Simulation summary

crystal  system  method  remark  result
bare W(110)  reaction Hf(NMe2)4 → C8H23HfN4* + H* (by C-H scission; Hf(NMe2)4 = tetrakis(dimethylamido)hafnium) at a full inhibitor layer of phenol (bound by phenol → C6H5O* + ½ H2; 2.7 per nm²), 1.48 nm² cell, gas at 10 Pa  transition-state theory on rev-vdW-DF2//r2SCAN+rVV10  not checked against measurements; a product has no bond to the surface, and might desorb; assumes that the H is carried off; with estimated vibrations  log10 of the net turnover frequency in s⁻¹ at 150 °C, neglecting competing reactions -5.7; log10 of the net turnover frequency in s⁻¹ at 250 °C, neglecting competing reactions -5.9; log10 of the net turnover frequency in s⁻¹ at 350 °C, neglecting competing reactions -6.0
bare TiN(100)  reaction TiI4 → TiI3* + I* at a full inhibitor layer of aniline (bound by aniline → C6H6N* + ½ H2; 4.5 per nm²), 1.78 nm² cell, gas at 10 Pa  transition-state theory on rev-vdW-DF2//r2SCAN+rVV10  not checked against measurements; an unconfirmed saddle; with estimated vibrations  log10 of the rate constant from the adsorbed state in s⁻¹ at 400 °C -4.6